Relaxed structures from a DFT study of interstitial B in Ge4SeS3 (P-1)

They can include metastable forms and reference structures, such as a clean host or a free molecule. Learned potentials proposed many of the starting structures, and made any amorphous part.

A periodic cell (BGe72S54Se18, charge +3), relaxed in r2SCAN+rVV10:
145
Lattice="6.8548 8.5378 -10.6638 6.9353 8.5062 10.6651 10.3842 -8.4173 -10.6642" pbc="T T T"
Ge 14.55 1.229 -17.37
Ge 14.316 -0.899 -14.634
Ge 16.524 1.845 -14.594
Ge 13.054 4.769 -14.61
Ge 18.841 4.796 -14.576
Se 13.227 2.238 -14.352
S 16.695 -0.556 -14.302
S 15.422 5.117 -14.298
S 21.226 5.115 -14.262
S 13.83 -0.608 -12.254
S 11.537 -3.458 -12.243
S 10.219 2.191 -12.233
S 16.096 2.275 -12.225
S 12.51 5.067 -12.249
S 18.335 5.115 -12.224
Ge 11.455 -1.041 -11.984
Ge 10.124 4.725 -11.965
Ge 13.741 1.798 -11.86
Ge 15.947 4.705 -11.95
Ge 12.505 7.505 -11.919
Ge 18.286 7.531 -11.901
Ge 10.489 -7.331 -9.416
Ge 12.821 -4.511 -9.365
Ge 9.355 -1.707 -9.394
Ge 15.09 -1.645 -9.417
Ge 11.626 1.138 -9.377
Ge 17.38 1.208 -9.352
Ge 8.091 3.905 -9.37
Ge 13.871 4.006 -9.435
Ge 19.64 4.07 -9.367
Ge 10.444 6.768 -9.365
Ge 16.22 6.835 -9.37
Ge 21.972 6.88 -9.348
S 10.428 -4.917 -9.083
S 12.718 -2.085 -9.091
S 9.226 0.719 -9.147
S 15.011 0.774 -9.065
S 11.485 3.559 -9.101
S 17.257 3.623 -9.064
S 8.039 6.323 -9.078
S 13.834 6.43 -9.096
S 19.589 6.493 -9.053
S 10.339 9.202 -9.085
S 16.116 9.258 -9.117
S 21.897 9.293 -9.074
S 6.261 0.788 -7.306
S 7.556 -4.906 -7.012
S 12.107 0.726 -7.017
S 5.198 6.375 -6.995
S 10.977 6.364 -7.011
S 16.766 6.404 -6.975
Se 9.798 -2.077 -6.921
Se 8.586 3.573 -6.92
Se 14.338 3.612 -6.937
Se 7.443 9.216 -6.925
Se 13.223 9.252 -6.933
Se 18.981 9.344 -6.938
Ge 6.503 -1.615 -6.838
Ge 8.653 1.054 -6.828
Se 20.06 3.725 -6.845
Ge 15.743 9.658 -6.773
Ge 9.938 -4.596 -6.71
Ge 12.3 -1.675 -6.725
Ge 14.475 1.087 -6.698
Ge 11.114 3.953 -6.736
Ge 16.861 3.978 -6.697
Ge 7.58 6.689 -6.708
Ge 13.353 6.715 -6.745
Ge 19.151 6.808 -6.683
Ge 9.94 9.626 -6.74
Ge 5.241 4.008 -6.558
Ge 15.694 7.364 -4.392
Ge 11.919 10.267 -4.155
Ge 16.615 1.87 -3.972
Ge 13.124 4.615 -4.031
Ge 18.86 4.662 -3.954
Ge 17.722 10.254 -4.049
Ge 8.44 -1.009 -3.933
Ge 14.251 -1.018 -3.936
Ge 5.031 1.885 -3.928
Ge 10.8 1.918 -3.936
Ge 7.26 4.63 -3.931
Ge 9.577 7.54 -3.948
Ge 14.206 13.311 -3.933
Se 15.646 4.902 -3.786
S 12.046 7.883 -3.755
S 17.966 7.863 -3.753
Se 14.395 10.692 -3.846
Se 5.191 -0.642 -3.75
Se 10.957 -0.604 -3.714
S 7.405 2.23 -3.662
S 18.981 2.256 -3.655
Se 4.047 4.991 -3.717
Se 9.783 5.039 -3.727
Se 8.646 10.685 -3.675
S 16.572 13.609 -3.655
S 13.177 2.261 -3.617
S 15.172 7.695 -1.9
Ge 12.881 7.428 -1.657
S 2.296 -0.655 -1.555
S 8.033 -0.602 -1.568
S 13.824 -0.603 -1.565
S 4.561 2.179 -1.56
S 16.14 2.181 -1.589
S 10.312 2.275 -1.57
S 6.892 5.023 -1.557
S 12.659 5.169 -1.564
S 9.192 7.859 -1.571
Ge 14.995 9.988 -1.614
S 11.467 10.707 -1.646
S 13.749 13.513 -1.554
Ge 2.174 1.774 -1.279
Ge 7.915 1.824 -1.297
Ge 13.757 1.809 -1.256
Ge 6.773 7.435 -1.269
Ge 4.506 4.592 -1.211
Ge 16.108 4.59 -1.232
Ge 10.186 4.68 -1.237
Ge 9.009 10.228 -1.189
Ge 11.381 13.235 -1.242
Ge 13.718 15.964 -1.198
Ge 12.9 9.545 -0.228
Ge 5.856 1.129 1.231
Ge 11.643 1.18 1.226
Ge 8.218 3.961 1.297
Ge 13.982 3.976 1.297
Ge 10.528 6.854 1.289
S 13.895 6.414 1.51
S 5.824 3.55 1.591
S 11.587 3.607 1.575
S 8.154 6.41 1.577
S 10.504 9.389 1.717
S 12.547 11.912 1.709
B 12.334 9.994 1.806
S 8.735 3.529 3.648
S 2.952 3.492 3.658
Se 5.2 6.376 3.735
Se 10.954 6.437 3.739
S 7.527 9.178 3.668
Ge 5.322 3.856 3.941
Ge 11.109 3.893 3.942
Ge 7.707 6.777 3.943
Ge 9.843 9.624 4.107
Ge 9.613 7.492 6.733
Se 6.381 7.751 6.964

A periodic cell (BGe72S54Se18, charge +1), relaxed in r2SCAN+rVV10:
145
Lattice="6.8548 8.5378 -10.6638 6.9353 8.5062 10.6651 10.3842 -8.4173 -10.6642" pbc="T T T"
Se 17.829 0.83 -17.519
Ge 14.564 1.284 -17.412
Ge 16.844 3.9 -15.857
Ge 12.918 4.727 -14.676
Ge 14.232 -0.896 -14.629
Ge 19.011 4.703 -14.638
Se 14.383 -3.415 -14.387
Ge 16.699 1.778 -14.441
Se 13.244 2.22 -14.435
S 15.35 5.109 -14.39
S 16.635 -0.583 -14.305
S 13.745 -0.578 -12.266
S 10.344 2.234 -12.265
S 12.627 5.052 -12.297
S 18.354 5.055 -12.311
S 11.453 -3.413 -12.231
S 16.111 2.258 -12.222
Ge 11.347 -0.99 -11.978
Ge 10.223 4.661 -11.978
Ge 16.012 4.677 -11.955
Ge 18.303 7.481 -11.958
Ge 13.674 1.826 -11.94
Ge 12.553 7.459 -11.941
Ge 9.197 -1.629 -9.561
Ge 15.064 -1.678 -9.403
Ge 11.636 1.117 -9.356
Ge 8.138 3.992 -9.408
Ge 13.922 3.971 -9.396
Ge 19.698 4.024 -9.401
Ge 10.447 -7.257 -9.301
Ge 17.411 1.144 -9.327
Ge 10.472 6.788 -9.334
Ge 16.247 6.79 -9.35
Ge 22.03 6.84 -9.344
Ge 12.692 -4.523 -9.215
S 12.67 -2.113 -9.076
S 15.014 0.738 -9.063
S 9.238 0.752 -9.082
S 11.549 3.536 -9.068
S 17.311 3.575 -9.077
S 13.859 6.388 -9.066
S 19.637 6.444 -9.077
S 16.13 9.21 -9.092
S 21.895 9.274 -9.069
S 8.085 6.411 -9.027
S 10.352 9.206 -9.045
S 10.264 -4.855 -8.78
S 7.522 -4.813 -7.209
B 9.349 -4.282 -7.187
Se 9.634 -2.19 -7.054
S 6.364 0.711 -7.015
S 12.119 0.654 -7.001
S 5.213 6.361 -6.978
S 11.002 6.352 -6.982
S 16.781 6.399 -7.005
Se 19.007 9.318 -6.951
Se 15.529 -2.053 -6.912
Se 8.62 3.578 -6.914
Se 14.396 3.574 -6.926
Se 13.224 9.24 -6.916
Ge 6.472 -1.701 -6.777
Ge 12.226 -1.762 -6.726
Ge 14.508 1.033 -6.69
Ge 8.732 1.055 -6.714
Ge 11.135 3.948 -6.699
Ge 5.351 3.952 -6.694
Ge 16.911 3.984 -6.708
Ge 7.585 6.71 -6.661
Ge 13.374 6.713 -6.696
Ge 19.159 6.772 -6.71
Ge 9.96 9.596 -6.68
Ge 15.724 9.64 -6.725
Ge 8.465 -0.936 -4.027
Ge 5.053 1.865 -3.964
Ge 10.835 1.865 -3.994
Ge 7.288 4.599 -3.951
Ge 13.043 4.625 -3.977
Ge 15.41 7.572 -3.974
Ge 17.655 10.317 -3.974
Ge 14.337 -1.145 -3.938
Ge 16.592 1.911 -3.941
Ge 18.807 4.686 -3.936
Ge 9.67 7.507 -3.948
Ge 11.914 10.303 -3.905
Ge 14.235 13.253 -3.897
Se 5.209 -0.66 -3.754
Se 10.973 -0.68 -3.793
Se 15.548 5.04 -3.757
S 7.427 2.197 -3.663
S 13.199 2.221 -3.687
S 18.962 2.287 -3.659
Se 9.789 4.975 -3.729
S 12.035 7.881 -3.662
S 17.787 7.917 -3.674
Se 14.416 10.715 -3.724
S 16.654 13.579 -3.655
Se 8.767 10.59 -3.62
S 11.198 13.461 -3.589
S 8.077 -0.661 -1.648
S 2.332 -0.631 -1.575
S 13.822 -0.64 -1.601
S 4.563 2.181 -1.596
S 10.347 2.161 -1.616
S 16.09 2.247 -1.573
S 6.861 4.998 -1.57
S 12.632 5.04 -1.6
S 9.182 7.796 -1.558
S 14.926 7.887 -1.597
S 11.581 10.662 -1.512
S 13.918 13.546 -1.492
Ge 2.173 1.79 -1.302
Ge 7.97 1.76 -1.303
Ge 13.705 1.791 -1.33
Ge 16.003 4.66 -1.278
Ge 12.528 7.475 -1.303
Ge 11.512 13.12 -1.258
Ge 4.482 4.585 -1.241
Ge 10.261 4.58 -1.241
Ge 6.798 7.404 -1.241
Ge 14.9 10.313 -1.243
Ge 13.77 15.96 -1.195
Ge 9.228 10.21 -1.1
Ge 13.829 4.041 1.093
Ge 11.639 1.139 1.22
Ge 10.423 6.793 1.225
Ge 5.86 1.108 1.267
Ge 8.138 3.925 1.296
Ge 12.796 9.637 1.289
S 11.501 3.561 1.546
S 13.754 6.461 1.487
S 5.753 3.519 1.626
S 8.038 6.35 1.582
S 10.401 9.215 1.59
S 12.695 12.063 1.604
S 8.691 3.504 3.651
Se 10.895 6.409 3.71
S 7.539 9.162 3.686
Se 9.778 12.053 3.746
S 2.926 3.476 3.762
Ge 11.05 3.884 3.93
Ge 5.313 3.84 4.008
Ge 7.667 6.753 3.961
Ge 9.913 9.525 3.974
Ge 9.638 7.438 6.721
Se 6.41 7.815 6.972

A periodic cell (BGe72S54Se18, charge -1), relaxed in r2SCAN+rVV10:
145
Lattice="6.8548 8.5378 -10.6638 6.9353 8.5062 10.6651 10.3842 -8.4173 -10.6642" pbc="T T T"
Se 17.82 0.827 -17.513
Ge 14.58 1.369 -17.403
Ge 16.734 3.954 -15.754
Ge 14.62 -0.903 -14.706
Ge 18.904 4.771 -14.735
Ge 16.392 1.721 -14.633
Ge 12.888 4.786 -14.645
Se 13.205 2.272 -14.446
S 15.289 5.222 -14.358
S 13.898 -0.546 -12.363
S 18.261 5.098 -12.39
S 11.481 -3.403 -12.26
S 10.317 2.241 -12.277
S 16.049 2.357 -12.325
S 12.625 5.055 -12.252
Ge 11.485 -0.969 -12.046
Ge 13.72 1.849 -11.964
Ge 10.213 4.676 -11.992
Ge 15.925 4.734 -11.966
Ge 18.283 7.482 -11.999
Ge 12.556 7.459 -11.908
Ge 9.217 -1.587 -9.601
Ge 15.08 -1.672 -9.445
Ge 11.646 1.142 -9.388
Ge 17.424 1.153 -9.374
Ge 8.154 3.996 -9.431
Ge 13.941 3.977 -9.415
Ge 19.707 4.035 -9.439
Ge 10.492 6.812 -9.35
Ge 16.283 6.804 -9.361
Ge 22.037 6.877 -9.375
Ge 10.461 -7.213 -9.287
Ge 12.707 -4.512 -9.211
S 12.692 -2.1 -9.096
S 15.023 0.742 -9.086
S 9.241 0.789 -9.109
S 11.563 3.554 -9.082
S 17.323 3.586 -9.105
S 8.108 6.425 -9.053
S 13.891 6.395 -9.069
S 19.653 6.465 -9.092
S 16.154 9.224 -9.087
S 21.908 9.312 -9.071
S 10.362 9.22 -9.033
S 10.298 -4.822 -8.716
S 7.544 -4.736 -7.226
B 9.38 -4.191 -7.123
Se 9.627 -2.106 -7.118
S 6.375 0.729 -7.043
S 12.127 0.676 -7.024
S 5.237 6.363 -7.012
S 11.026 6.354 -7
S 16.816 6.398 -7.004
Se 19.03 9.348 -6.954
Se 8.625 3.596 -6.933
Se 14.414 3.573 -6.934
Se 20.17 3.659 -6.943
Se 13.245 9.239 -6.936
Ge 6.499 -1.679 -6.798
Ge 12.194 -1.738 -6.743
Ge 14.517 1.031 -6.713
Ge 8.744 1.078 -6.736
Ge 5.367 3.953 -6.71
Ge 11.137 3.953 -6.711
Ge 16.937 3.982 -6.73
Ge 7.612 6.714 -6.69
Ge 13.396 6.715 -6.706
Ge 19.194 6.792 -6.719
Ge 15.743 9.656 -6.721
Ge 9.953 9.617 -6.643
Ge 14.34 -1.29 -4
Ge 8.367 -0.796 -3.977
Ge 5.179 1.826 -3.974
Ge 10.819 1.91 -3.984
Ge 16.603 1.917 -3.954
Ge 13.052 4.633 -3.997
Ge 18.853 4.686 -3.956
Ge 9.656 7.55 -3.95
Ge 15.444 7.594 -3.996
Ge 17.642 10.34 -3.983
Ge 7.171 4.746 -3.9
Ge 11.863 10.321 -3.931
Ge 14.133 13.313 -3.902
Se 10.904 -0.622 -3.807
Se 9.721 5.022 -3.76
Se 15.557 5.06 -3.777
Se 14.362 10.768 -3.752
Se 5.22 -0.701 -3.739
S 7.529 2.069 -3.651
S 13.212 2.23 -3.708
S 18.976 2.281 -3.685
Se 4.022 4.944 -3.72
S 6.614 7.275 -3.726
S 12.053 7.893 -3.703
S 17.827 7.932 -3.712
Se 8.639 10.591 -3.725
S 11.416 13.365 -3.671
S 16.702 13.564 -3.648
S 13.816 -0.688 -1.662
S 8.086 -0.686 -1.577
S 2.337 -0.638 -1.586
S 4.588 2.13 -1.607
S 10.355 2.197 -1.608
S 16.101 2.256 -1.591
S 12.619 5.06 -1.639
S 9.237 7.816 -1.564
S 14.94 7.924 -1.637
S 6.897 4.846 -1.476
S 11.53 10.657 -1.549
S 13.935 13.563 -1.475
Ge 13.713 1.756 -1.371
Ge 6.845 7.308 -1.357
Ge 12.527 7.504 -1.366
Ge 2.197 1.776 -1.334
Ge 7.956 1.757 -1.326
Ge 10.239 4.613 -1.295
Ge 16.025 4.681 -1.299
Ge 9.132 10.253 -1.259
Ge 14.873 10.343 -1.29
Ge 11.513 13.112 -1.332
Ge 4.5 4.52 -1.232
Ge 13.772 15.972 -1.209
Ge 13.865 4.081 1.081
Ge 5.869 1.108 1.247
Ge 11.661 1.16 1.21
Ge 10.435 6.82 1.202
Ge 8.18 3.928 1.28
Ge 12.787 9.66 1.257
S 11.538 3.583 1.542
S 13.769 6.494 1.452
S 5.784 3.513 1.619
S 8.058 6.358 1.566
S 10.399 9.239 1.585
S 12.7 12.08 1.573
S 8.721 3.515 3.648
Se 5.17 6.366 3.721
Se 10.918 6.428 3.692
S 7.547 9.174 3.656
S 2.957 3.494 3.76
Ge 11.081 3.904 3.924
Ge 7.688 6.766 3.947
Ge 5.343 3.84 3.99
Ge 9.923 9.541 3.962
Ge 9.657 7.391 6.711
Se 6.406 7.828 6.955

A periodic cell (BGe72S54Se18, atomic moments summing to 0.6 μB), relaxed in r2SCAN+rVV10:
145
Lattice="6.8548 8.5378 -10.6638 6.9353 8.5062 10.6651 10.3842 -8.4173 -10.6642" pbc="T T T"
Se 17.825 0.854 -17.503
Ge 14.583 1.362 -17.384
Ge 16.769 3.956 -15.823
Ge 14.495 -0.98 -14.656
Ge 12.922 4.755 -14.662
Ge 16.563 1.726 -14.621
Ge 18.963 4.687 -14.645
Se 13.246 2.25 -14.444
S 15.334 5.194 -14.374
S 13.853 -0.57 -12.311
S 10.347 2.248 -12.273
S 16.108 2.315 -12.303
S 12.612 5.052 -12.275
S 18.331 5.081 -12.33
S 11.473 -3.398 -12.236
Ge 11.444 -0.965 -12.013
Ge 13.746 1.834 -11.957
Ge 10.22 4.662 -11.97
Ge 15.982 4.692 -11.951
Ge 18.283 7.503 -11.976
Ge 12.546 7.459 -11.914
Ge 9.206 -1.558 -9.604
Ge 15.079 -1.664 -9.421
Ge 11.647 1.152 -9.374
Ge 17.419 1.162 -9.354
Ge 8.136 4.029 -9.419
Ge 13.935 3.991 -9.408
Ge 19.701 4.048 -9.41
Ge 10.45 -7.205 -9.282
Ge 10.478 6.822 -9.336
Ge 16.271 6.815 -9.347
Ge 22.035 6.887 -9.345
Ge 12.707 -4.496 -9.207
S 12.688 -2.088 -9.072
S 9.24 0.815 -9.107
S 15.022 0.752 -9.079
S 11.557 3.568 -9.08
S 17.316 3.596 -9.082
S 13.878 6.407 -9.07
S 19.648 6.475 -9.076
S 16.15 9.235 -9.076
S 21.901 9.322 -9.053
S 8.09 6.449 -9.033
S 10.356 9.231 -9.033
S 10.292 -4.802 -8.753
S 7.554 -4.727 -7.21
B 9.387 -4.165 -7.167
Se 9.631 -2.086 -7.118
S 6.367 0.748 -7.026
S 12.125 0.684 -7.009
S 5.221 6.38 -6.98
S 11.014 6.372 -6.988
S 16.799 6.412 -6.995
Se 15.541 -2.03 -6.919
Se 8.622 3.615 -6.928
Se 14.405 3.594 -6.93
Se 20.167 3.662 -6.921
Se 13.238 9.257 -6.915
Se 19.027 9.356 -6.938
Ge 6.493 -1.661 -6.784
Ge 12.196 -1.726 -6.726
Ge 8.736 1.097 -6.733
Ge 14.514 1.05 -6.706
Ge 5.36 3.968 -6.694
Ge 11.133 3.971 -6.708
Ge 16.922 3.998 -6.71
Ge 7.596 6.734 -6.662
Ge 13.386 6.73 -6.702
Ge 19.18 6.799 -6.704
Ge 9.961 9.624 -6.658
Ge 15.742 9.661 -6.707
Ge 14.305 -1.113 -3.955
Ge 8.404 -0.851 -3.998
Ge 5.106 1.834 -3.961
Ge 10.814 1.906 -3.979
Ge 13.046 4.66 -3.983
Ge 15.442 7.599 -3.986
Ge 17.671 10.338 -3.984
Ge 16.587 1.934 -3.935
Ge 7.212 4.683 -3.883
Ge 18.831 4.687 -3.933
Ge 9.646 7.545 -3.928
Ge 11.892 10.336 -3.927
Ge 14.23 13.272 -3.906
Se 10.932 -0.64 -3.798
Se 15.556 5.066 -3.763
Se 5.201 -0.691 -3.736
S 13.194 2.258 -3.688
S 18.958 2.287 -3.66
Se 4.011 4.925 -3.692
Se 9.743 5.014 -3.735
S 6.495 7.41 -3.663
S 12.036 7.919 -3.68
S 17.823 7.937 -3.694
Se 8.715 10.575 -3.683
Se 14.402 10.741 -3.734
S 16.649 13.588 -3.656
S 7.457 2.141 -3.645
S 11.155 13.488 -3.627
S 8.071 -0.674 -1.61
S 2.314 -0.638 -1.577
S 13.807 -0.609 -1.613
S 4.563 2.126 -1.584
S 10.339 2.192 -1.603
S 16.086 2.276 -1.569
S 12.62 5.08 -1.617
S 14.935 7.929 -1.618
S 6.898 4.862 -1.473
S 9.217 7.807 -1.539
S 11.542 10.702 -1.54
S 13.868 13.571 -1.504
Ge 2.172 1.777 -1.305
Ge 7.943 1.766 -1.314
Ge 13.695 1.827 -1.337
Ge 10.244 4.612 -1.26
Ge 16.016 4.699 -1.278
Ge 6.813 7.318 -1.309
Ge 12.525 7.52 -1.334
Ge 14.9 10.344 -1.26
Ge 11.466 13.146 -1.283
Ge 4.505 4.514 -1.195
Ge 9.166 10.231 -1.181
Ge 13.745 15.98 -1.205
Ge 13.856 4.096 1.096
Ge 11.66 1.169 1.229
Ge 10.432 6.821 1.225
Ge 5.871 1.118 1.266
Ge 8.168 3.936 1.308
Ge 12.791 9.675 1.275
S 13.759 6.513 1.471
S 5.776 3.522 1.634
S 11.529 3.591 1.551
S 8.053 6.364 1.593
S 10.402 9.244 1.587
S 12.689 12.098 1.594
S 8.719 3.523 3.673
Se 10.914 6.434 3.715
S 7.544 9.181 3.673
S 2.947 3.499 3.766
Ge 11.081 3.91 3.936
Ge 5.332 3.864 4.012
Ge 7.674 6.776 3.967
Ge 9.919 9.543 3.967
Ge 9.635 7.44 6.716
Se 6.386 7.835 6.965

A periodic cell (BGe72S54Se18, charge +2, atomic moments summing to 0.6 μB), relaxed in r2SCAN+rVV10:
145
Lattice="6.8548 8.5378 -10.6638 6.9353 8.5062 10.6651 10.3842 -8.4173 -10.6642" pbc="T T T"
Ge 14.555 1.228 -17.379
Ge 14.3 -0.89 -14.632
Ge 16.523 1.86 -14.604
Ge 13.103 4.771 -14.637
Ge 18.865 4.795 -14.591
Se 13.296 2.24 -14.413
S 16.677 -0.543 -14.31
S 15.464 5.128 -14.313
S 21.246 5.119 -14.271
S 13.812 -0.585 -12.259
S 10.44 2.208 -12.282
S 12.588 5.076 -12.267
S 11.522 -3.435 -12.239
S 16.113 2.282 -12.237
S 18.362 5.116 -12.234
Ge 11.433 -1.011 -11.987
Ge 10.225 4.652 -11.965
Ge 15.976 4.708 -11.959
Ge 13.735 1.829 -11.909
Ge 12.529 7.502 -11.923
Ge 18.301 7.53 -11.901
Ge 10.496 -7.328 -9.421
Ge 12.831 -4.511 -9.364
Ge 9.346 -1.7 -9.417
Ge 15.089 -1.64 -9.414
Ge 11.634 1.144 -9.386
Ge 8.062 3.908 -9.387
Ge 13.883 4.011 -9.432
Ge 19.64 4.066 -9.356
Ge 10.45 6.764 -9.368
Ge 16.23 6.837 -9.369
Ge 17.375 1.208 -9.332
Ge 21.976 6.882 -9.342
S 9.228 0.728 -9.161
S 10.44 -4.914 -9.082
S 12.721 -2.088 -9.087
S 15.003 0.777 -9.062
S 11.495 3.564 -9.102
S 17.256 3.624 -9.058
S 8.039 6.328 -9.081
S 13.837 6.432 -9.093
S 19.594 6.492 -9.052
S 10.355 9.2 -9.085
S 16.124 9.265 -9.109
S 21.904 9.297 -9.081
S 6.237 0.799 -7.283
S 7.565 -4.905 -7.025
S 12.103 0.73 -7.022
S 5.195 6.387 -6.988
S 10.977 6.366 -7.011
S 16.748 6.425 -6.992
Se 9.795 -2.073 -6.937
Se 8.58 3.58 -6.932
Se 14.336 3.62 -6.935
Se 7.455 9.218 -6.933
Se 13.229 9.258 -6.933
Se 18.985 9.349 -6.946
Ge 6.491 -1.6 -6.839
Ge 8.633 1.065 -6.841
Se 20.047 3.739 -6.83
Ge 15.748 9.66 -6.755
Ge 9.943 -4.592 -6.715
Ge 12.294 -1.671 -6.725
Ge 14.472 1.093 -6.696
Ge 11.11 3.959 -6.735
Ge 16.852 4.012 -6.692
Ge 7.58 6.694 -6.711
Ge 13.358 6.721 -6.734
Ge 19.124 6.815 -6.685
Ge 9.957 9.62 -6.737
Ge 5.235 4.02 -6.549
Ge 15.601 7.463 -4.187
Ge 11.948 10.272 -4.059
Ge 10.815 1.91 -3.952
Ge 16.608 1.889 -3.962
Ge 13.105 4.606 -4.015
Ge 17.749 10.306 -4.021
Ge 8.459 -1 -3.942
Ge 14.265 -1.013 -3.941
Ge 5.033 1.891 -3.929
Ge 7.264 4.648 -3.928
Ge 18.844 4.68 -3.947
Ge 9.617 7.554 -3.939
Ge 14.245 13.25 -3.929
Se 15.619 4.965 -3.766
Se 14.423 10.674 -3.762
Se 5.196 -0.636 -3.748
Se 10.973 -0.608 -3.723
S 7.407 2.245 -3.661
S 13.193 2.231 -3.655
Se 4.036 5.001 -3.709
Se 9.784 5.045 -3.722
S 12.065 7.888 -3.71
S 17.921 7.895 -3.724
Se 8.653 10.686 -3.695
S 18.975 2.27 -3.644
S 16.606 13.59 -3.644
S 15.111 7.769 -1.766
S 2.297 -0.654 -1.554
S 8.049 -0.594 -1.575
S 13.831 -0.602 -1.571
S 4.563 2.184 -1.561
S 16.127 2.207 -1.587
S 10.323 2.255 -1.584
S 6.889 5.04 -1.557
S 12.677 5.045 -1.594
S 9.177 7.88 -1.565
S 11.429 10.726 -1.598
Ge 12.784 7.394 -1.535
S 13.753 13.52 -1.55
Ge 15.04 10.135 -1.417
Ge 2.177 1.77 -1.275
Ge 7.929 1.828 -1.3
Ge 13.745 1.818 -1.284
Ge 6.765 7.454 -1.278
Ge 4.509 4.599 -1.211
Ge 16.089 4.622 -1.239
Ge 10.243 4.655 -1.238
Ge 8.976 10.257 -1.205
Ge 11.379 13.253 -1.247
Ge 13.72 15.963 -1.201
Ge 12.87 9.542 -0.164
Ge 5.876 1.123 1.237
Ge 11.645 1.181 1.224
Ge 8.226 3.97 1.304
Ge 13.978 3.98 1.283
Ge 10.507 6.894 1.288
S 13.888 6.419 1.506
S 5.835 3.547 1.592
S 11.588 3.607 1.574
S 8.142 6.421 1.586
S 12.517 11.927 1.732
S 10.451 9.407 1.774
B 12.279 10.005 1.83
S 2.965 3.487 3.658
S 8.741 3.534 3.656
Se 5.196 6.374 3.738
Se 10.95 6.442 3.737
S 7.493 9.189 3.694
Ge 5.336 3.851 3.946
Ge 11.113 3.9 3.945
Ge 7.697 6.782 3.957
Ge 9.806 9.635 4.151
Ge 9.621 7.467 6.741
Se 6.388 7.776 6.961

A periodic cell (BGe72S54Se18, charge -3), relaxed in r2SCAN+rVV10:
145
Lattice="6.8548 8.5378 -10.6638 6.9353 8.5062 10.6651 10.3842 -8.4173 -10.6642" pbc="T T T"
Ge 14.594 1.14 -17.284
Ge 13.108 4.718 -14.615
Ge 18.818 4.72 -14.609
Ge 16.39 1.724 -14.458
Se 14.411 -3.389 -14.378
Ge 14.324 -0.794 -14.446
Se 13.241 2.191 -14.362
Se 18.943 2.213 -14.384
S 15.443 5.114 -14.289
S 21.209 5.103 -14.339
B 16.335 -0.336 -13.896
S 11.461 -3.4 -12.244
S 10.325 2.234 -12.237
S 12.577 5.038 -12.24
S 18.338 5.101 -12.244
S 13.627 -0.536 -12.132
S 16.003 2.357 -12.149
Ge 10.194 4.649 -11.967
Ge 11.273 -0.966 -11.934
Ge 15.919 4.752 -11.934
Ge 12.543 7.45 -11.886
Ge 18.301 7.507 -11.915
Ge 13.63 1.881 -11.842
Ge 10.473 -7.307 -9.465
Ge 15.103 -1.627 -9.531
Ge 17.399 1.141 -9.469
Ge 8.13 3.966 -9.504
Ge 10.467 6.79 -9.457
Ge 12.788 -4.49 -9.369
Ge 9.329 -1.717 -9.37
Ge 11.643 1.132 -9.351
Ge 13.909 3.995 -9.406
Ge 19.65 4.048 -9.426
S 8.089 6.376 -9.355
Ge 21.996 6.858 -9.409
Ge 16.27 6.801 -9.321
S 10.409 -4.914 -9.05
S 12.657 -2.094 -9.067
S 9.266 0.717 -9.058
S 15.033 0.759 -9.089
S 11.53 3.555 -9.06
S 17.289 3.633 -9.074
S 13.866 6.404 -9.056
S 19.623 6.461 -9.056
S 10.364 9.213 -9.124
S 16.149 9.235 -9.046
S 21.906 9.267 -9.047
S 5.217 6.34 -7.086
S 10.952 6.382 -7.056
S 6.392 0.688 -7.011
S 12.187 0.697 -7.002
Se 8.59 3.611 -6.977
S 16.765 6.407 -6.957
Se 7.448 9.241 -7.007
S 7.577 -4.988 -6.945
Se 9.78 -2.08 -6.876
Se 14.405 3.586 -6.928
Se 13.212 9.25 -6.938
Se 19.01 9.277 -6.887
Ge 7.598 6.712 -6.844
Ge 6.536 -1.713 -6.681
Ge 12.301 -1.714 -6.712
Ge 8.757 1.082 -6.702
Ge 14.561 1.054 -6.716
Ge 5.365 3.943 -6.737
Ge 11.084 3.999 -6.695
Ge 16.917 3.998 -6.716
Ge 13.32 6.723 -6.705
Ge 9.959 9.609 -6.737
Ge 15.722 9.633 -6.687
Ge 9.944 -4.633 -6.625
Ge 19.161 6.756 -6.643
S 7.071 7.146 -4.358
Ge 14.241 -1.031 -3.97
Ge 5.234 1.826 -3.963
Ge 16.618 1.906 -3.969
Ge 14.239 13.198 -3.975
Ge 8.408 -0.985 -3.892
Ge 10.793 1.906 -3.93
Ge 7.181 4.73 -3.913
Ge 13.023 4.673 -3.921
Ge 18.866 4.714 -3.944
Ge 9.5 7.587 -3.947
Ge 15.359 7.599 -3.898
Ge 11.926 10.144 -3.943
Ge 17.667 10.31 -3.946
Se 9.767 5.017 -3.765
Se 5.199 -0.714 -3.72
Se 10.934 -0.625 -3.722
S 13.188 2.252 -3.664
S 18.988 2.293 -3.671
Se 15.537 5.057 -3.719
Se 14.416 10.68 -3.715
S 16.605 13.581 -3.662
S 7.581 1.959 -3.643
S 12.24 7.813 -3.622
S 17.763 7.93 -3.632
S 2.306 -0.645 -1.62
S 13.822 -0.602 -1.603
S 4.621 2.158 -1.607
S 10.351 2.211 -1.564
S 16.104 2.232 -1.606
S 12.633 5.03 -1.555
S 6.83 5.133 -1.568
S 9.032 7.868 -1.594
S 11.488 10.657 -1.59
S 13.739 13.505 -1.619
S 8.076 -0.7 -1.502
S 14.983 7.87 -1.508
Ge 7.949 1.745 -1.331
Ge 2.228 1.776 -1.329
Ge 13.71 1.825 -1.327
Ge 4.515 4.586 -1.269
Ge 10.23 4.643 -1.293
Ge 12.573 7.475 -1.316
Ge 6.567 7.605 -1.285
Ge 9.086 10.246 -1.273
Ge 11.353 13.079 -1.327
Ge 16.035 4.646 -1.25
Ge 14.888 10.284 -1.219
Ge 13.729 15.921 -1.202
Ge 5.885 1.113 1.219
Ge 10.468 6.777 1.246
Ge 11.669 1.13 1.287
Ge 8.219 3.932 1.304
Ge 12.8 9.603 1.276
Ge 14.001 3.937 1.357
S 12.686 12.023 1.544
S 5.828 3.523 1.588
S 11.607 3.546 1.629
S 8.109 6.336 1.626
S 13.873 6.354 1.625
S 10.416 9.199 1.585
S 7.557 9.137 3.631
S 2.961 3.482 3.653
S 8.732 3.498 3.675
Se 5.194 6.377 3.694
Se 10.964 6.396 3.744
Se 9.781 12.045 3.726
Ge 5.326 3.858 3.955
Ge 11.101 3.866 3.99
Ge 7.687 6.756 3.987
Ge 9.911 9.514 3.954
Ge 9.631 7.447 6.687
Se 6.361 7.795 6.934
